Simulation summary

## HfTiLiCuSn4 (space group Pmm2)
DFT-PBEsol results
R(589 nm): 54.57 %
real part of the complex refractive index at 589 nm: 3.554
optical constant k at λ = 589 nm: 3.249
real part of the complex refractive index at 193 nm: 0.889
optical constant k at λ = 193 nm: 2.545

## NbCo$_{2}$Ag (space group Pm-3m)
rMS-RPBEl results
R(589 nm): 60.37 %
real part of the complex refractive index at 589 nm: 3.873
optical constant k at λ = 589 nm: 3.918
real part of the complex refractive index at 193 nm: 1.147
optical constant k at λ = 193 nm: 2.157

## AlHf$_{2}$NbO$_{8}$ (space group I-4m2), -0.8% biaxial strain parallel to (001)
HSE06+BSE results
R(589 nm): 13.74 %
real part of the complex refractive index at 589 nm: 2.178

## GeSnTe$_{2}$ (space group P4/mmm)
DFT-r2SCAN results
R(589 nm): 70.94 %
real part of the complex refractive index at 589 nm: 3.471
real part of the complex refractive index at 193 nm: 1.572
optical constant k at λ = 193 nm: 1.381

## CaCdCu4O6 (space group Pmm2), -0.5% biaxial strain in the (001) plane
DFT-PBEsol results
R(589 nm): 25.01 %
real part of the complex refractive index at 589 nm: 1.897
optical constant k at λ = 589 nm: 1.314
real part of the complex refractive index at 193 nm: 1.747
optical constant k at λ = 193 nm: 1.089

## TiNbAl$_{6}$ (space group Cmme), external pressure of 2 GPa
DFT-PBEsol results
R(589 nm): 50.95 %
real part of the complex refractive index at 589 nm: 4.501
optical constant k at λ = 589 nm: 2.538
real part of the complex refractive index at 193 nm: 0.932
optical constant k at λ = 193 nm: 3.204

## RuPd$_{3}$Co$_{2}$ (space group P3m1)
DFT-PBEsol results
R(589 nm): 75.53 %
real part of the complex refractive index at 589 nm: 2.195
optical constant k at λ = 589 nm: 5.067
real part of the complex refractive index at 193 nm: 0.893
optical constant k at λ = 193 nm: 1.891

## Pt$_{5}$Au (space group Cmmm), keeping the Pt$_{5}$Ni lattice
DFT-PBEsol results
R(589 nm): 75.78 %
real part of the complex refractive index at 589 nm: 2.095
optical constant k at λ = 589 nm: 5.003
real part of the complex refractive index at 193 nm: 1.352
optical constant k at λ = 193 nm: 1.340

## CoPt$_{2}$Ni$_{3}$Si$_{6}$ (space group P4mm), uniaxial strain ∥ [110]: -0.5%
DFT-PBEsol results
R(589 nm): 50.56 %
real part of the complex refractive index at 589 nm: 3.531
optical constant k at λ = 589 nm: 2.835
real part of the complex refractive index at 193 nm: 1.876
optical constant k at λ = 193 nm: 2.523

## PbGe2SSe2 (space group Imm2), at 4 GPa
DFT-PBEsol results
R(589 nm): 63.90 %
real part of the complex refractive index at 589 nm: 5.653
optical constant k at λ = 589 nm: 4.286
real part of the complex refractive index at 193 nm: 1.127
optical constant k at λ = 193 nm: 1.745

## Al$_{3}$B$_{3}$As$_{4}$Sb$_{2}$ (space group P3m1)
DFT-PBEsol results
R(589 nm): 35.60 %
real part of the complex refractive index at 589 nm: 3.884
optical constant k at λ = 589 nm: 0.520
real part of the complex refractive index at 193 nm: 1.125
optical constant k at λ = 193 nm: 2.723

## Zr$_{2}$TiSe$_{3}$Te$_{3}$ (space group P3m1)
r²SCAN+rVV10 results
R(589 nm): 35.16 %
real part of the complex refractive index at 589 nm: 3.114
optical constant k at λ = 589 nm: 1.512
real part of the complex refractive index at 193 nm: 1.623
optical constant k at λ = 193 nm: 1.586